Simulation summary

When Pb2ZrSnO6 (lead zirconium tin oxide) in R3m (at 7.5 gigapascals) is calculated with CHGNet 0.3.0 (machine-learned potential), the relative enthalpy ΔH vs. the Fm-3m polymorph is -14.27 meV/atom.